Calculated properties

formula & system & functional & remark & result \\
\hline
2×1 reconstruction of the clean Si(001) surface & reaction SnH4(g) → SnH3* + H* (dissociative adsorption) at the two atoms of one dimer (bare Si and bare Si), surface supercell of 2.36 nm² & transition-state theory on HSE06-D3(BJ)//r²SCAN+rVV10 & r2SCAN+rVV10 missed its lab check on barriers; a barrierless path may exist & log₁₀ of the first-order rate constant for reaction from the adsorbed state, in s⁻¹, at 400 °C 11.2; log₁₀ of the first-order rate constant for reaction from the adsorbed state, in s⁻¹, at 600 °C 11.4; log₁₀ of the first-order rate constant for reaction from the adsorbed state, in s⁻¹, at 800 °C 11.5; log₁₀ of the first-order rate constant for reaction from the adsorbed state, in s⁻¹, at 1000 °C 11.5 \\
β-Si$_3$N$_4$(0001) surface with 6.0 NH$_2$/nm² and 6.0 NH/nm² & reaction N-H* + N-Ta(NMe2)4* → (N)2Ta(NMe2)3* + HNMe2 (later ligand exchange; following N-H* + Ta(NMe2)5 → N-Ta(NMe2)4* + HNMe2; the grafted Ta is bonded to one NH of the surface), simulation cell of area 1.50 nm² & transition-state theory on r²SCAN+rVV10 & this method missed its lab check on barriers; may be largely strain & log10 of the first-order rate constant for barrier crossing in 1/s at 100 °C -5.3; log10 of the first-order rate constant for barrier crossing in 1/s at 200 °C -1.5; log10 of the first-order rate constant for barrier crossing in 1/s at 300 °C 1.0; log10 of the first-order rate constant for barrier crossing in 1/s at 400 °C 2.8 \\
a-SiO$_2$ with 4.1 OH/nm² & reaction O-Si(OMe)3* + H2O → O-Si(OH)(OMe)2* + MeOH (co-reactant's ligand exchange; following O-H* + Si(OMe)4 → O-Si(OMe)3* + MeOH; the grafted Si is bonded to one O of the surface), surface supercell of 1.45 nm² & transition-state theory on r²SCAN+rVV10 & this method missed its lab check on barriers; a higher saddle may lie on the way; one patch of a glass that a learned potential made & log₁₀ of the first-order rate constant for reaction from the adsorbed state, in s⁻¹, at 300 °C 3.0; log₁₀ of the first-order rate constant for reaction from the adsorbed state, in s⁻¹, at 400 °C 4.2 \\
otherwise uncovered germanium (001) surface with 2×1 periodicity & reaction SiH2Cl* → SiHCl* + H* (decomposition of an adsorbed fragment; the group's H moves to a surface Ge atom that is three or more bonds from its site, and its Si atom bonds to a surface Ge atom that is two bonds from its site) at the two atoms of one dimer (Ge-SiH2Cl and Ge-Cl), surface supercell of 2.56 nm² & transition-state theory on r²SCAN+rVV10 & this method missed its lab check on barriers; a higher saddle may lie on the way; a state with two lone dangling bonds may have a lower, spin-polarized form; other bonds change too; the reference surface relaxed to a lower form & log k (base 10, s⁻¹), 300 °C 1.6; log k (base 10, s⁻¹), 400 °C 3.3; log k (base 10, s⁻¹), 500 °C 4.5 \\